ordered CaMg0.5Hg0.5NI (Cmm2) | PET-OMat-S (machine-learned potential) | mean atomic volume 26.9 A^3/atom
HfGeSi2O8 (Immm) | r2SCAN+rVV10 | electron band mass 0.39 m_e
ε-Fe3Ge | PBEsol | formation energy from the elements -0.13 eV per atom
rock-salt lithium chloride, +4.5% biaxial strain in the (110) plane | PBEsol | crystal density 2.031 g/cc | mean distance to the closest neighbouring atom 2.562 Å | shortest Cl nearest-neighbour distance 2.562 Å | distance from Cl to its farthest first-shell neighbor 2.644 Å | ε⊥ (normal to the (110) plane) -2.075 %; vs measured: unstrained LiCl (Fm-3m): density 2.1 g/cm³ (298 K)
V3Mn3Sn2 (Pm), at 7.5 GPa | r²SCAN (remark: doubtful) | net magnetic moment μ 0.72 Bohr magnetons per atom
ordered Sc0.4In0.2Al0.4N (R-3m), +2% uniaxial strain along [0001] | MACE-MPA-0 (machine-learned potential) | softest optical mode frequency at q = 0 (negative if unstable) 90.13 cm^-1
ZrWSi2 (Pmmm) | LDA | electronic DOS in a window of about ±0.2 eV centered on the Fermi energy 0.558 states/eV per atom | mean carrier speed at the Fermi energy 5.427 10⁵ m/s
double perovskite cesium silver indium bromide, at 3 GPa | PBE | mean atomic volume 32.1 A^3/atom
Ta4MnS8 (P63/mmc), +1.2% biaxial strain in the (0001) plane | PBE | net magnetic moment μ 0.32 Bohr magnetons per atom
InGaScAlO6 (Cm), +1.5% biaxial strain in the (001) plane | MACE-MPA-0 (machine-learned potential) | energy difference ΔE with respect to the unstrained lattice 4.758 meV/atom | mean in-plane stress (negative in compression) 4.074 GPa
LaYAlGaO6 (R3), -1.5% biaxial strain in the (0001) plane | SevenNet-0+D3(BJ) (machine-learned potential) | energy difference ΔE with respect to the unstrained lattice 6.058 meV/atom | mean in-plane stress (negative in compression) -5.894 GPa
ordered Sn0.0625Ge0.1875Si0.75 (R3m), -1.5% biaxial strain in the (0001) plane | PBEsol | calculated E_gap 0.00 eV